{"formula": "NbZrHfS6", "sg": "P312", "xc": "vdW-DF-cx", "remark": "doubtful: it includes the strain energy of another functional's geometry", "formation energy from the elements [eV per atom]": -1.57}
{"formula": "ZnRh2Ba", "sg": "R-3m", "xc": "LDA", "remark": "doubtful: it includes the strain energy of another functional's geometry", "formation energy from the elements [eV per atom]": -0.24}
{"formula": "Y3PSe2", "sg": "P-3m1", "xc": "r²SCAN+D3(BJ)", "formation energy from the elements [eV per atom]": -2.09}
{"formula": "Pd2WHfZr4Si8", "sg": "Cm", "xc": "SevenNet-0 (machine-learned potential)", "remark": "doubtful: it relaxed to a cell whose proportions differ from the given one's by over 8%", "formation energy from the elements [eV per atom]": -0.66}
{"formula": "Cr2YbSi2", "sg": "I4/mmm", "xc": "PBEsol", "remark": "doubtful", "formation energy from the elements [eV per atom]": -0.37}
{"formula": "Cd5Rh6Mn", "sg": "Cmmm", "xc": "PBEsol", "formation energy from the elements [eV per atom]": -0.02}
{"formula": "Ir5RhAl6", "sg": "Cmmm", "xc": "SevenNet-0 (machine-learned potential)", "formation energy from the elements [eV per atom]": -0.98}
{"formula": "TaCs2Br4I2", "sg": "I4/mmm", "xc": "PET-MAD-S 1.6 (machine-learned potential)", "formation energy from the elements [eV per atom]": -1.53}
{"formula": "Be6SeS5", "sg": "P31m", "xc": "LDA", "formation energy from the elements [eV per atom]": -1.00}
{"formula": "HgMgSrBaN", "sg": "Pmmm", "xc": "PET-OMat-S (machine-learned potential)", "formation energy from the elements [eV per atom]": -0.44}
{"formula": "Fe4VS4", "sg": "I4/m", "xc": "MACE-MPA-0 (machine-learned potential)", "formation energy from the elements [eV per atom]": -0.39}
{"formula": "Ga3Al3In2P6Sb2", "sg": "Cm", "xc": "PBEsol", "formation energy from the elements [eV per atom]": -0.25}
{"formula": "Al3OsU2", "sg": "P63/mmc", "xc": "HSE06", "remark": "doubtful: it includes the strain energy of another functional's geometry", "formation energy from the elements [eV per atom]": -0.53}
{"formula": "Zn2CuY3", "sg": "P4/mmm", "xc": "PET-OMAD-S (machine-learned potential)", "formation energy from the elements [eV per atom]": -0.32}
{"formula": "Co2NbTa", "sg": "P21/m", "xc": "OFR2", "remark": "doubtful: it includes the strain energy of another functional's geometry", "formation energy from the elements [eV per atom]": -0.20}
{"formula": "Zn3Cd3Se5Te", "sg": "Cm", "xc": "HSE06", "formation energy from the elements [eV per atom]": -0.76}
{"formula": "Ru3NiW", "sg": "Cm", "xc": "PET-OMat-S (machine-learned potential)", "formation energy from the elements [eV per atom]": 0.04}
{"formula": "TaSn2VTe7Se", "sg": "Pm", "xc": "r²SCAN+D3(BJ)", "formation energy from the elements [eV per atom]": -0.28}
{"formula": "InAuSc", "sg": "P63/mmc", "xc": "HSE06", "remark": "doubtful: it includes the strain energy of another functional's geometry", "formation energy from the elements [eV per atom]": -0.67}
{"formula": "Cd2Sn4Te5S", "sg": "Cmmm", "xc": "r²SCAN+SOC", "formation energy from the elements [eV per atom]": -0.31}
{"formula": "BaMgAl2Si", "sg": "Imm2", "xc": "PET-OMAD-S (machine-learned potential)", "formation energy from the elements [eV per atom]": -0.26}
{"formula": "Ti6PbSrO14", "sg": "Pm", "xc": "r²SCAN", "formation energy from the elements [eV per atom]": -3.22}
{"formula": "Zn3Al3As2PS3", "sg": "Cm", "xc": "PBEsol", "formation energy from the elements [eV per atom]": -0.65}
{"formula": "Zr5Ti3N8", "sg": "P4/mmm", "xc": "SevenNet-0 (machine-learned potential)", "formation energy from the elements [eV per atom]": -1.68}
{"formula": "CsLiCl2", "sg": "P4/nmm", "xc": "PBEsol", "formation energy from the elements [eV per atom]": -1.97}
{"formula": "Zn2MgN2", "sg": "P-3m1", "xc": "PBEsol+D3", "remark": "doubtful: it includes the strain energy of another functional's geometry", "formation energy from the elements [eV per atom]": -0.50}
{"formula": "VO2", "sg": "Pbca", "xc": "BEEF-vdW", "remark": "doubtful: it includes the strain energy of another functional's geometry", "formation energy from the elements [eV per atom]": -2.35, "observed": "VO2 (α): formation enthalpy -715.5 kJ/mol (298 K)"}
{"formula": "Ta3NbZn4", "sg": "I4mm", "xc": "mBEEF", "formation energy from the elements [eV per atom]": 0.17}
{"formula": "ZnCo2Si", "sg": "P4/mmm", "xc": "LDA", "remark": "doubtful: it includes the strain energy of another functional's geometry", "formation energy from the elements [eV per atom]": -0.40}
{"formula": "ZnIr4Nb3", "sg": "P4/mmm", "xc": "HSE06", "remark": "doubtful: it includes the strain energy of another functional's geometry", "formation energy from the elements [eV per atom]": -0.58}
{"formula": "Sb4In2Se3S5Cl2", "sg": "P1", "xc": "PET-OMAD-S (machine-learned potential)", "formation energy from the elements [eV per atom]": -0.47}
{"formula": "Zr4GeC2S", "sg": "P-6m2", "xc": "PET-OMAD-S (machine-learned potential)", "formation energy from the elements [eV per atom]": -1.21}